Computed values

Formula & Method & E_coh per atom [eV/atom] \\
\hline
cubic perovskite potassium magnesium trifluoride & AFQMC & 4.645 \\